Ga2Si2Sr in P-3m1 was studied in r2SCAN meta-GGA, where its energy of formation equals -0.27 eV per atom.
F6GaPbRb in P312 was studied in r2SCAN + SOC, where its r2SCAN gap with the coupling equals 4.53 eV.